Simulation summary

## Pd2OF2 (space group I4_1/amd, No. 141)
r²SCAN results
pressure coefficient of the band gap dE_g/dP: 42.8 meV/GPa
calculated dE_g/d ln V: -2.26 eV
calculated direct-gap volume deformation potential a_V: -2.24 eV
bulk modulus under hydrostatic loading: 52.8 GPa